| Crystal | Space group | System | Functional | Remark | Result |
|---|---|---|---|---|---|
| [TiO(OH)4]²⁻(aq) + HF(aq) ⇌ [TiOF(OH)3]²⁻(aq) + H2O | - | - | ωB97M-V/SMD//B3LYP-D4 with 12 explicit outer waters plus a DLPNO-CCSD(T) correction found without them | not checked against measurements, and ωB97M-V/SMD's mean absolute error on binding constants is 1.8 log units | log_10 K (25 °C) 8.4 |
| gas-phase reaction AlH2(nPr) → AlH3 + propene | - | - | transition-state theory on PBE0-D3(BJ) | not checked against measurements; the saddle lies below the separated products | log10 of the HPL rate constant k∞ in s⁻¹ at 200 °C 1.3; log10 of the HPL rate constant k∞ in s⁻¹ at 300 °C 3.3; log10 of the HPL rate constant k∞ in s⁻¹ at 400 °C 4.8 |
| wurtzite Al0.75Sc0.25N alloyed with Gd at 12.5% of the cation sites | - | stress-free, one quasi-random Al30Sc12Gd6N48 cell | r²SCAN+rVV10 | - | effective coordination number of aluminum 3.9; d_mean(Al), bond length 1.913 angstrom; effective coordination number of gadolinium 4.1; d_mean(Gd), bond length 2.247 angstrom; effective coordination number of scandium 4.0; d_mean(Sc), bond length 2.093 angstrom |
| hexagonal BN | - | Cu-on-B substitution, with the pure elements as reservoirs | r²SCAN+rVV10 with HSE06 band edges | not converged with the cell's size; not checked against measurements | formation energy with the Fermi level at midgap 7.56 eV; thermodynamically stable charge state at EF = E_VBM + Eg/2 0.00 e |
| the gas-phase dissociative electron attachment e⁻ + W(OH) → W + OH⁻ | - | - | r²SCAN-D4//ωB97X-D3(BJ) | not checked against measurements; includes a large, rough spin-orbit shift; a ground state's spin is unsure | 0 K thermochemical threshold energy 2.41 eV |
| gaseous NbCl | - | - | r²SCAN-D4//PBE0-D3(BJ) | - | energy of the broken-symmetry triplet relative to the quintet 58.7 kJ/mol |
| the gas-phase dissociative ionization e⁻ + IrH(CO)3 → Ir(CO)3⁺ + H + 2 e⁻ | - | - | ωB97M-V//ωB97X-D3(BJ) | not checked against measurements | 0 K thermochemical threshold energy 10.95 eV |
| acetic acid adsorbed on hydroxylated bixbyite Y2O3(111), with 3.1 bridging OH per nm² | - | coverage 0.52 per nm², intact | rev-vdW-DF2//r²SCAN+rVV10 | not checked against measurements; at best metastable, as a reacted form is lower in r2SCAN+rVV10 | adsorbate binding energy Eb (more negative = stronger binding) -1.22 eV |
| interstitial H in a non-crystalline In-Ga-Zn mixed oxide (In:Ga:Zn = 2:1:1 by moles of metal) | - | 171-atom sample no. 8 | HISS | a learned potential made the glass; the activation energy is too high, to judge by measurements | long-range Em from the lowest-energy site in the +1 charge state 1.67 eV |
| α-cristobalite SiO2(101) with 4.9 single silanols per nm² | - | band of the Si-O stretch of OH bonded to Si (mixed with the motion of the slab's own bonds; 2 modes per cell) at the reacting site after the step O-H* + HfBr4 → O-HfBr3* + HBr, 1.6 nm² cell | r²SCAN+rVV10 | the product may have lower forms | average interatomic distance in the bonds that stretch 1.627 angstrom; axial component of the bond's Cartesian interatomic force constant 26.4 eV/Å²; relative weight of the specified vibration in the band 53 % |
| encounter complex for gas-phase conversion of BBr3 and SiH3N(CH3)2 into BBr2N(CH3)2 and SiH3Br by ligand exchange | - | singlet | ωB97M-V//ωB97X-D3(BJ) | not checked against measurements | enthalpy relative to the separated reactants at 298 K -116.9 kJ mol⁻¹ |
| bare (111)-oriented nickel surface | - | ordered monolayer of the thiol C2H6S (R-SH → RS* + ½ H2, R = ethyl), 4.81 molecules per nm², 1 per cell | rev-vdW-DF2 | this kind of calculation missed its lab check; such changes were mostly too negative | work function shift ΔΦ on coating -2.07 eV |
| gas-phase reaction AlCl2(NH2) → AlCl(NH2) + Cl | - | - | ωB97M(2)//PBE0-D3(BJ) | not checked against measurements | DH_298 (bond dissociation enthalpy) 493.4 kJ mol⁻¹ |
| Cu2 Ge1 Li1 | Fm-3m | r2SCAN structure | PBEsol + Boltzmann transport with a constant mean free path | the same calculation in r2SCAN missed its lab check | Hall carrier density at 295 K from the absolute value of the average Hall coefficient 4.01 ×10²² cm⁻³; Hall mobility per nm of mean free path at 295 K 1.67 cm2/V·s |
| Si2 Ti1 | Fddd | He bound to the Ti vacancy, He next to 10 Si and 4 Ti | r2SCAN | rough, from a coarse k-mesh | relaxation volume 1.0 Å3 |
| non-crystalline In–Ga–Zn oxide with [In]:[Ga]:[Zn] = 1:3:2 | - | O atom (bonded to 3 Ga; 2.80 Å from the defect) at an O vacancy (charge +2; the missing O was bonded to 3 Ga; nearest metals Ga at 1.9 Å, Ga at 1.9 Å, Ga at 2.4 Å, Zn at 2.7 Å and Zn at 3.1 Å) | HSE06 on r²SCAN geometries | such values missed their lab check; a learned potential made the glass | NQCC C_Q for ¹⁷O 4.52 MHz |
| polar AbA BcB configuration of parallel bilayer MoS2 | - | under a vertical pressure of 1 GPa, sites lettered from the bottom, anions in capitals | HSE06-D3(BJ) on r²SCAN+rVV10 geometries | not checked against measurements | electrostatic potential jump from the vacuum below to the vacuum above -64.8 mV |
| the midpoint of the slip by 1/6[11-2] on (111) in a random fcc Al0.917Ge0.083 alloy | - | without segregation | r2SCAN | not checked against measurements | E_GSF 163 mJ/m² |
| amorphous InGaZnO4 of low density (5.53 g/cm³) | - | In atom (bonded to 6 O; 3.59 Å from the defect) at interstitial H (charge -1; as H on metal; nearest metals Zn at 1.8 Å, In at 1.9 Å, Ga at 2.6 Å, Zn at 2.7 Å and Ga at 3.4 Å) | HSE06 on r²SCAN geometries | such values missed their lab check, which had only other elements; a learned potential made the glass; usually not the lowest form at this charge | ¹¹⁵In quadrupolar coupling constant C_Q -208 MHz |
| bare Cu(111) | - | reaction Hf(OtBu)4 → C16H35HfO4* + H* (by C-H scission; Hf(OtBu)4 = tetrakis(tert-butoxo)hafnium), 1.48 nm² cell, gas at 10 Pa | transition-state theory on optB88-vdW//r²SCAN+rVV10 | r2SCAN+rVV10 missed its lab check on sticking probabilities; assumes that the H is carried off | log10(net TOF / s⁻¹) at 150 °C, without competing reactions -5.2; log10(net TOF / s⁻¹) at 250 °C, without competing reactions -5.3; log10(net TOF / s⁻¹) at 350 °C, without competing reactions -5.3; log10(net TOF / s⁻¹) at 450 °C, without competing reactions -5.3 |
| cerium-doped Hf0.5Zr0.5O2, monoclinic P21/c polymorph, 12.5% cation-site doping | - | clamped to the polar phase's (001) plane at 0% biaxial strain, in its own lowest orientation, one quasi-random Hf14Zr14Ce4O64 cell | LDA | not checked against measurements | shortest lattice parameter of the pseudocubic cell 5.050 angstrom; intermediate pseudocubic lattice constant 5.230 angstrom; max(apc, bpc, cpc) 5.270 angstrom |
| the gas-phase reaction PH2(NEtMe) → PH2 + NEtMe | - | - | ωB97M-V//PBE0-D3(BJ) | not checked against measurements | DH_298 (bond dissociation enthalpy) 278.3 kJ mol⁻¹; Gibbs energy change on reaction at 298 K and 1 bar 226 kJ mol⁻¹; Gibbs energy change on reaction at 500 K and 1 bar 190 kJ mol⁻¹; Gibbs energy change on reaction at 700 K and 1 bar 155 kJ mol⁻¹ |
| gas-phase dissociation SnCl4(PMe3)⁺ (in loosely held pieces) → SnCl3(PMe3) + Cl⁺ | - | - | ωB97M-V//ωB97X-D3(BJ) | not checked against measurements | fragmentation energy at 0 K 8.10 eV |
| gas-phase reaction CH3C(CH2)NCCH2 → CH3CCH2 + CH2CN | - | - | a collision-limit estimate on ωB97M-V//PBE0-D3(BJ) with Lindemann falloff | not checked against measurements | upper-limit log10 k (k in s⁻¹) at 300 °C with 100 Pa of N2 as bath gas -5.8 |
| clean TiN(100) | - | WF6 adsorbed on a full inhibitor layer of aniline (bound by aniline → C6H6N* + ½ H2; 4.5 per nm²), 1.78 nm² cell, gas at 10 Pa | transition-state theory on r²SCAN+rVV10 | not checked against measurements; with estimated vibrations | lg θeq for molecular adsorption at 400 °C, with no reactions considered -8.2 |
| the reaction Ru(Me-amd)2(CO)* → Ru(Me-amd)(CO)* + Me-amd* on Ru/Si-terminated CsCl-type RuSi(110) | - | Me-amd: N,N'-dimethylacetamidinate | rev-vdW-DF2 | - | Ru–N distance in the transition state, breaking bond 2.94 angstrom; imaginary frequency of the transition state (magnitude, rigid slab) 71 cm-1; net Bader charge on the adsorbate in the activated complex -1.05 e; ZPE(TS) − ZPE(reactant state) -0.02 eV |
| Nb lattice-matched in-plane to an Ag(110) substrate | - | - | PBEsol | the same calculation in r2SCAN+rVV10 missed its lab check on wetting; the program warned about an electronic state | adsorption energy per atom of the first monolayer, free-atom reference (positive = exothermic) 5.74 eV |
| non-crystalline In–Ga–Zn oxide with [In]:[Ga]:[Zn] = 3:2:1 | - | In atom (neighbours O at 2.12, 2.16, 2.16 and 2.22 Å; H at 1.79 Å; nearest metal In at 3.23 Å; 1.79 Å from the defect) at an O vacancy holding one H (charge -1; as H on metal; the missing O was bonded to 2 In, 1 Ga and 1 Zn; nearest metals Ga at 2.1 Å, In at 2.1 Å, Zn at 2.4 Å, In at 2.5 Å and In at 3.6 Å) | LAK on r²SCAN geometries | such values missed their lab check, which had only other elements; a learned potential made the glass; metals trap two of the electrons, and in HSE06 such forms are almost never as stable as charge +1; includes a lasting rearrangement of the glass | ¹¹⁵In quadrupolar coupling constant C_Q 367 MHz; quadrupole asymmetry parameter η 0.53 |
| Mo(110)/wz-Al0.67Sc0.33N(0001)/Mo(110) heterostructure under short-circuit conditions | - | 8 cation planes thick, ordered alloy with zigzag chains of the rarer cation, bcc Mo strained to fit the film, abrupt single-domain model, with 1 N added for each outermost cation at its top interface, polarized toward the top interface, at the interface that the polarization points away from | r²SCAN+rVV10 | not checked against measurements | areal density of contacts between nitrogen in the film and molybdenum in the electrode 19.3 per nm²; shortest N(film)–Mo(electrode) distance 2.06 angstrom; average length of interfacial contacts between N atoms of the film and Mo atoms of the electrode 2.32 angstrom; areal density of contacts between aluminum in the film and molybdenum in the electrode 14.5 per nm²; shortest Al(film)–Mo(electrode) distance 2.66 angstrom; average length of interfacial contacts between Al atoms of the film and Mo atoms of the electrode 2.96 angstrom |
| Ru | P63/mmc | unsupported (0001) film with a thickness of 1.07 nm, made, 5 atomic layers, with 7.9 O atoms/nm² adsorbed in an ordered layer on the top face, 300 K, current along [1-100] | RPBE on rescaled r²SCAN geometries | not checked against measurements | G_ball/W 18.4 G₀/nm; ballistic conductance normalised to cross-sectional area 1.33 ×10¹⁵ S/m²; ratio of ballistic conductance per cross-sectional area to that of the bulk 0.960; conductivity ratio σ/σ_bulk assuming equal, constant relaxation times 0.667; ballistic conductance normalised by that of the bare film for the same transport direction 0.775 |
| polar Pca2₁ phase of Hf0.5Zr0.5O2 with 3.12 cat.% Mg and compensating vacancies on 1.56% of O sites | - | (001) film at -2% biaxial strain, one quasi-random Zr16Hf15MgO63 cell, uniform polarization reversal with oxygen crossing the cation planes, through Pbcm | r²SCAN+rVV10 | not checked against measurements | ferroelectric switching barrier 128.9 meV per formula unit; energy of the polarization-reversed state with respect to the starting state, for a fixed dopant arrangement 0.8 meV per formula unit; ferroelectric polarization Ps along c, half of the total reversal 2P_s 65.1 μC/cm2 |
| gas-phase dissociation AlMeBr2⁺ → AlBr2⁺ + CH3 | - | - | ωB97M-V//ωB97X-D3(BJ) | not checked against measurements | fragmentation energy at 0 K 1.07 eV |